Computed values

crystal & case & functional & binding energy per unit area between the two layers [J/m^2] \\
\hline
ordered InSe$_{0.5}$S$_{0.5}$ & two-dimensional crystal, bilayer, 0° twist, S atop In & LDA & 0.165 \\
GaSe & sheet, two layers, parallel, Se over a deeper Se & r2SCAN+D4 & 0.212 \\